DFT results

DD-PBE0 on HSE06 geometries predicts that interstitial C (C_i) in 4H-SiC in No. 186 (4H polytype, charge -1, spin 1/2, about Cs symmetry, nucleus: Si with 4 C at 1.78 to 1.90 Å, 1.78 Å from the atom with the most spin, the lower in isotropic coupling's size of 2 such) (remark: the isotropic part lacks core polarization) has an A_iso(²⁹Si) of 28.4 MHz and a ²⁹Si dipolar hyperfine coupling T (A∥ = a_iso + 2T) of 0.40 MHz. HSE gives Mn at a substitutional site (Mn_Si) in diamond cubic Si in No. 227 (charge +1, spin 1, about Td symmetry, nucleus: Si with 4 Si at 2.35 to 2.36 Å, 3.88 Å from the atom with the most spin, mean of 12 alike) (remark: may be spin-contaminated; the isotropic part lacks core polarization) an A_iso(²⁹Si) of -5.88 MHz and a ²⁹Si dipolar hyperfine coupling T (A∥ = a_iso + 2T) of 0.75 MHz.